DFT results

ordered Hf0.5Ti0.5N [P-6m2] was studied in PET-OMat-S (machine-learned potential), where its volume equals 11 Å³/atom.

Within WC, RuSiV [F-43m] is found to have a density of states within about 0.2 eV of the Fermi level of 1.576 states/eV per atom and a mean Fermi velocity of 2.286 10⁵ m/s.

cuprous aluminate [I-42d] (+0.8% (001) biaxial strain) was studied in PBEsol, where its lattice constant a equals 4.550 Å, its lattice constant c equals 8.436 Å, its density equals 4.661 g/cm³, its mean distance to the nearest neighbour equals 1.856 Å, its shortest distance from O to its first shell of neighbours equals 1.775 Å and its longest distance from O to its first shell of neighbours equals 1.775 Å. Measurements on unstrained CuAlO2 (rhombohedral, R-3m) find a density of 5.104 g/cm³ (X-ray).

F5KMnNa [C2/m] was studied in PBE+U, where its largest spin moment on one atom equals 3.840 μB.

ordered Ba0.5Sr0.5TiO3 [Pm] (-1.2% (001) biaxial strain) was studied in PBE, where its energy relative to the unstrained cell equals 1.818 meV/atom and its mean in-plane stress, positive in tension equals -1.844 GPa.

β-magnesium hydride [Pa-3] was studied in r2SCAN, where its energy relative to the rutile structure equals 37.13 meV/atom.

MoS3SeV [P3m1] (under uniaxial strain of +0.75% in the [1-100] direction) was studied in PBE+D3(BJ), where its volume equals 18 Å³/atom.

Within r2SCAN, Mn2O7Sr3 [I4/mmm] (remark: doubtful) is found to have a density of states within about 0.4 eV of the Fermi level of 0.062 states/eV per atom and a spin polarisation near the Fermi level of 14.93 %.

AgAu2CuSn2 [Immm] was studied in PBE, where its volume equals 20 Å³/atom.

Within r2SCAN+rVV10, AlBN3Sc [P3m1] is found to have a volume of 10 Å³/atom.

S8TaTi2V [Cmm2] (+0.5% (100) biaxial strain) was studied in PBEsol, where its volume equals 19 Å³/atom.

HfSnS4 [P-3m1] was studied in PBE+rVV10L, where its calculated band gap equals 0.9 eV.